Simulation summary

HSE06 on r2SCAN geometries run on amorphous form of InGaZnO4, O atom (bonded to 1 In, 1 Ga and 2 Zn; 3.89 Å from the defect) at an O vacancy (charge +2; the missing O was bonded to 2 Ga and 1 Zn; nearest metals Ga at 2.1 Å, Zn at 2.2 Å, Ga at 2.6 Å, Zn at 3.0 Å and In at 3.2 Å) (remark: such values missed their lab check; a learned potential made the glass) finished: quadrupole coupling C_Q of ¹⁷O = 0.94 MHz